Calculations on an O atom (bonded to 1 In, 1 Ga and 2 Zn at 1.94 to 2.27 Å) in amorphous InGaZnO_x (In/Ga/Zn molar ratio 2/3/1) (sample 6, generated by quenching, no defect introduced) with r2SCAN with semicore states (remark: such values missed their lab check; a learned potential made the glass; the sign means little, as η is near 1) yield a ¹⁷O quadrupole coupling C_Q (eQV_zz/h) of -1.69 MHz.
With BEEF-vdW on rescaled rev-vdW-DF2 geometries, we obtain for S substituting for one Zr atom at a depth of 4.3 Å in Si-terminated ZrSi2(021) (axes labelled so that c < a < b, relaxed S sits off its lattice site) (remark: the same calculation in rev-vdW-DF2 missed its lab check on pure metals) an incorporation energy of S in place of Zr (vs. gaseous H2S less H2 for S, crystalline Zr for the removed atom) of 4.53 eV and an energy change on moving the impurity to this site from an equivalent site 4.6 Å below the surface of 0.34 eV.